Computed values

- amorphous Ga-Zn mixed oxide with a molar Ga-to-Zn ratio of 5:1, Ga atom (bonded to 5 O; 2.82 Å from the defect) at interstitial H (charge -1; as H on metal; nearest metals Ga at 1.5 Å, Ga at 2.5 Å, Ga at 2.8 Å, Ga at 2.9 Å and Ga at 2.9 Å): HSE06 on r2SCAN geometries (remark: such values missed their lab check; a learned potential made the glass; usually not the lowest form at this charge; includes a lasting rearrangement of the glass) quadrupole coupling C_Q of ⁷¹Ga 14.2 MHz